Simulation summary

compound	space group	system	functional	remark	result
ZrSnO<sub>4</sub>	I4<sub>1</sub>/a, #88	-	r2SCAN+D3(BJ)	-	E<sub>f</sub> -2.78 eV/atom
K4OBrI	No. 107	-	HSE06	-	computed band gap E<sub>g</sub> 2.34 eV
CdHg5S4Se2	P1	-	r2SCAN+D3(BJ)	-	electron band mass 0.45 m_e
Ti<sub>3</sub>Pd	Cmcm, #63	-	r2SCAN+SOC	-	near-Fermi-level density of states (DOS, window half-width ≈ 0.2 eV) 1.133 states/eV per atom
α-TiPt	-	-	PET-OMat-S (machine-learned potential)	without LO-TO splitting	highest Γ-point phonon frequency 237 cm^-1
Hf<sub>2</sub>WTiSi<sub>4</sub>	Pmm2, #25	-	rVV10	-	near-Fermi-level density of states (DOS, window half-width ≈ 0.2 eV) 0.605 states/eV per atom
Au<sub>4</sub>Ge<sub>4</sub>BiSb<sub>3</sub>	P3m1, #156	-	PET-OMat-S (machine-learned potential)	doubtful: it relaxed to a cell whose proportions differ from the given one's by over 8%	shear modulus (VRH average) 8.70 GPa; polycrystalline Young's modulus (Hill) 24.40 GPa; elastic tensor component C<sub>11</sub> 50.45 GPa; elastic tensor component C<sub>12</sub> 29.06 GPa; elastic tensor component C<sub>13</sub> 42.71 GPa; elastic tensor component C<sub>33</sub> 64.53 GPa
In6BiSb2Te2Se	C2/m	-	HSE06	-	computed band gap E<sub>g</sub> 0.00 eV
LiTlS	P3m1	+2.25% shear strain between [0001] and [1-100]	AM05	-	computed E<sub>g</sub> (direct) 1.923 eV
TiNb<sub>5</sub>	Cmmm, #65	at 7.5 GPa	HISS	-	volume 17.0 A^3/atom
BaAu<sub>2</sub>BAs	I4mm, #107	-	PBEsol	-	volume 22.9 A^3/atom
SrO<sub>3</sub>	Aea2, #41	-	r2SCAN+D4	-	static ε<sub>r</sub> 8.8
YAgS<sub>2</sub>	P-3m1, #164	-	PBEsol	-	E<sub>f</sub> -1.34 eV/atom
Na2CdPb	F-43m	-	PBEsol	-	elastic tensor component C<sub>44</sub> 22.79 GPa; Poisson's ratio from the Hill-averaged bulk and shear moduli 0.287; longitudinal sound speed in the polycrystalline material 2.757 km/s; v<sub>t</sub> (polycrystal) 1.508 km/s; Debye temperature from elastic constants 171.6 K
HfTaAl<sub>4</sub>	F-43m, #216	-	MS-B86bl	-	E<sub>f</sub> -0.29 eV/atom
Sn<sub>5</sub>Pb<sub>3</sub>O<sub>12</sub>	P1, #1	-	r²SCAN	doubtful	static ε<sub>r</sub> 21.9
SrCa<sub>3</sub>O<sub>4</sub>	Pm-3m, #221	+1% biaxial strain in the (001) plane	rigid-ion Morse (force field)	-	volume 14.7 A^3/atom
LaNiSn<sub>2</sub>Ge	I4mm, #107	-	r²SCAN	-	E<sub>f</sub> -0.56 eV/atom
Sn<sub>3</sub>GeS<sub>2</sub>Se<sub>6</sub>	P3m1, #156	+1.2% uniaxial strain along [1-100]	HSE12	-	computed band gap E<sub>g</sub> 0.81 eV
Mo<sub>2</sub>Ru<sub>3</sub>Ag<sub>2</sub>Rh	Amm2, #38	on the lattice of Mo2Ru3Ir2Rh	PBEsol	-	near-Fermi-level density of states (DOS, window half-width ≈ 0.2 eV) 0.682 states/eV per atom
Y<sub>3</sub>MoRu<sub>4</sub>	P4/mmm, #123	-	PBEsol	-	bulk modulus 149 GPa
K<sub>2</sub>TeBr<sub>4</sub>	I4/mmm, #139	-	BEEF-vdW	-	lowest q = 0 optical phonon frequency ν<sub>opt</sub> (minus sign if imaginary) 32.89 cm^-1
PdAl<sub>2</sub>	P-62m, #189	-	LDA	-	lowest q = 0 optical phonon frequency ν<sub>opt</sub> (minus sign if imaginary) 30.19 cm^-1
Hf<sub>2</sub>C	P-3m1, #164	-	HSEsol	-	volume 16.2 A^3/atom